DFT-r2SCAN gives manganese tetraboride (MnB<sub>4</sub>) [Pnnm, #58] a B–B nearest-neighbor distance of 1.71 Å and a closest Mn–B contact distance of 2.00 Å.
r2SCAN+rVV10 gives anhydrous lithium hydroxide (LiOH) [P4/nmm, #129] a closest O–H contact distance of 0.96 Å and a closest Li–O contact distance of 1.94 Å.